{"formula": "BaYAlTe4", "sg": "P21/m", "xc": "r²SCAN+rVV10", "formation enthalpy [eV per atom]": -1.36}
{"formula": "FeGe2O4", "sg": "Imma", "xc": "r²SCAN+U", "electric field gradient Vzz at Fe [×10²¹ V/m²]": 16.0, "EFG asymmetry (Fe)": 0.10}